First-principles data

* PtCa6I10 (P-1): r2SCAN+rVV10 (remark: the crystal is unstable) ΔE for release of solid I 0.26 eV per I atom
* NbZrI5 (P-1): r2SCAN+D4 (remark: the crystal is unstable) ΔE for release of solid I 0.87 eV per I atom
* MgCsI3 (Pm-3m): rev-vdW-DF2 (remark: the crystal is unstable) ΔE for release of solid I 1.51 eV per I atom
* InLa4I5 (C2/m): optB86b-vdW (remark: the crystal is unstable) ΔE for release of solid I 1.89 eV per I atom